Calculated properties

When the (11-20) surface of InSbSnS in R3m (4.8 Å film) is calculated with r2SCAN+rVV10, the surface energy is 0.40 J/m².

We ran r2SCAN+D3(BJ)-ATM+SOC on Al4Zn3Ba in #123 (remark: doubtful) and found that its density of states within about 0.4 eV of the Fermi level is 0.315 states/eV per atom.

We ran MS0 on lead on the silicon site (9-fold site) in diplatinum silicide (Pt2Si) in #157 (substitution level 1/9) and found that its density of states within about 0.4 eV of the Fermi level is 0.188 states/eV per atom.

We ran r²SCAN on the (100) surface of Ag2Al2SSe3 in C2 (16.3 Å film) and found that its electron affinity is 4.52 eV.

We ran HSE on a Sn2Sc6O(111) slab in #225 (15.3-Å-thick slab) and found that its calculated band gap is 0.00 eV.

We ran r2SCAN+SOC on a RhWV2(110) slab in #123 (6.4-Å-thick slab) (remark: doubtful: it includes the strain energy of another functional's geometry) and found that its surface energy is 2.78 J/m².

We ran r2SCAN-L on neutral antisite gallium on the yttrium sublattice (8-fold site) in Ga3Y10As3 in #189 (32-atom supercell, referenced to the pure elements) (remark: doubtful: it includes the strain energy of another functional's geometry) and found that its defect formation energy is 0.81 eV.

We ran PET-MAD-S 1.6 (machine-learned potential) on Al7Pd2Y3 in #166 and found that its energy of formation is -0.76 eV per atom.

When an AuScBa(100) slab in #129 (7.2-Å-thick slab) is calculated with BEEF-vdW, the density of states within about 0.2 eV of the Fermi level is 1.738 states/eV per atom.

We ran HSEsol on a (100) slab of AgCsBr2 (t ≈ 10 Å, outermost Ag atoms replaced with Cu) and found that its calculated band gap is 3.33 eV.

We ran rMS-RPBEl on copper on the ruthenium site in CoRuVSi3 in #160 (substitution level 1/4) (remark: doubtful: it includes the strain energy of another functional's geometry) and found that its substitution energy is 0.63 eV.

When silicon on the boron site in SrB2F8 in #12 (substitution level 1/8) is calculated with GGA-PBEsol, the substitution energy is 2.18 eV.

We ran PET-OMat-S (machine-learned potential) on iron on the iridium site in Zn3AuRhIrZr3 in #143 (substitution level 1/6) and found that its substitution energy is 1.55 eV.

We ran GGA-PBEsol on ScHf3Pt2 in Pmc21 and found that its lowest optical phonon at the zone centre (negative if imaginary) is 58.88 cm⁻¹.

Experiment gives undoped Zn0.5Mg0.5Ga2O4 (alloy, spinel, Fd-3m) an optical gap of 4.75 eV (single crystal, optical absorption). We ran GW (G0W0 from HSE06) on neutral antisite zinc on the magnesium sublattice in Ga4ZnMgO8 in #160 (56-atom host supercell) and found that its calculated widest gap near the Fermi level is 4.726 eV and its calculated gap between filled and empty levels is 4.726 eV.

We ran GGA-PBEsol on the (010) surface of LaAu6 in C2/c (7.8 Å film) and found that its density of states within about 0.2 eV of the Fermi level is 0.394 states/eV per atom.